{"compound": "tantalum disilicide", "space_group": "P6222, #180", "system": "interstitial hydrogen (H_i) diffusion, highest TS for [001] diffusion, H coordination: 2 Si + 1 Ta", "method": "DFT (r2SCAN)", "shortest H-Si distance [Å]": 1.64, "shortest H-Ta distance [Å]": 1.81, "distance of H from the nearest ideal Si site [Å]": 1.32, "length of H's hop [Å]": 1.06}